According to DFT (r2SCAN), orthorhombic RbSr2BiO5 (No. 71) has a formation energy of -2.1 eV/atom. According to PET-MAD-S 1.6 (machine-learned potential), the (100) surface of Nb3MoCN2 (Immm) (6.5 Å film) has a γ_surf of 1.6 J m-2. According to r²SCAN+D4, orthorhombic Fr2Te3(110) (No. 36) (13.9 Å thin film) has a γ_surf of 0.2 J m-2. At the hybrid DFT (HSE06) level, monoclinic CaCdV2O7 (No. 5) shows a density of 3.823 g/cm3, a mean nearest-neighbour (NN) spacing of 1.800 Å, a unit cell dimension a of 7.156 Å, a b of 9.179 Å, a unit-cell edge length c of 4.969 Å and a lattice angle β of the conventional cell of 102.8 °. According to DFT-LDA, Nb substituting for Ti in Sr3Ti2RuO9 (Cmmm) (1 in 4) (remark: doubtful: it includes the strain energy of another functional's geometry) has a ΔE_sub of 0.8 eV. According to DFT (r2SCAN), a neutral vacant Cu site in tetragonal CsCuC2 (No. 131) (cell size N_atoms = 32) has a M_tot per cell of 0.917 μB. According to DFT (PBEsol), hexagonal Ta2V3Sn (No. 194) has a C33 of 333.2 GPa, a C44 of 53.69 GPa and a Poisson's ratio (Hill) of 0.369. According to optB88-vdW, a neutral vacant Te site in monoclinic Pb7SSe4Te2 (No. 12) (supercell size: 42 atoms, reference: pure elements) (remark: doubtful: it includes the strain energy of another functional's geometry) has a defect formation enthalpy ΔH_f of 2.0 eV. At the hybrid DFT (HSE06) level, tetragonal Ta2Co(100) (No. 140) (9.1 Å thin film) shows a calculated band gap of 0.0 eV. Measurements on bulk Ta2Co (C16, I4/mcm) find a band gap of 0 eV (a metal, no gap). At the mBEEF level, the (100) surface of FePt4Ni4 (I4/mmm) (7.8 Å film) shows a magnetic moment per atom of 0.9 μ_B/atom. At the DFT (r2SCAN) level, Zr substituting for Hf in Hf4Ir3Cu (I4/mmm) (12.5% Zr) shows a DOS near E_F (about ±0.4 eV) of 0.555 states/eV per atom. According to DFT (r2SCAN), a (101)-oriented film of BaMgAu (film thickness ~12 Å, plane indexed on the ordered lattice, Cu replacing the outermost Au atoms) has a DOS near E_F (about ±0.2 eV) of 0.739 states/eV per atom. According to DFT (PBEsol), orthorhombic SrMn2Si2 (No. 69) has a volume of 17 Å³/atom. At the DFT-LDA level, neutral Sr on the In site in tetragonal SrMgIn2Al (No. 119) (supercell size: 25 atoms, reference: pure elements) (remark: doubtful: it includes the strain energy of another functional's geometry) shows a defect formation enthalpy ΔH_f of 1.9 eV. According to r²SCAN+D3(BJ), orthorhombic PtPd2Cu(001) (No. 63) (5.7 Å thin film) has a work function of 5.2 eV. According to hybrid DFT (HSE06), S incorporated on the O sublattice (site 1 of 7) in triclinic PbFe2P4O14 (No. 2) (sublattice concentration 1/28) (remark: not the ground state) has a calculated maximum bandgap in the neighbourhood of the Fermi energy of 3.126 eV, a calculated gap between the highest occupied and lowest unoccupied levels of 3.126 eV, a M_tot per cell of 20 μB and a largest local spin magnetic moment μ_spin of 4.229 μB.